Computed values

Co(CO) adsorbed on the AlCl-precovered (5.5 nm⁻²), Al/Co-terminated CoAl(110) surface, 0.91 nm² cell / rev-vdW-DF2 / shortest Co–Al bond length between adsorbate and surface 2.36 Å / shortest cobalt-cobalt bond from adsorbate to surface 2.52 Å / internal Co-C bond length of the adsorbate 1.73 Å / internal C-O bond length of the adsorbate 1.16 Å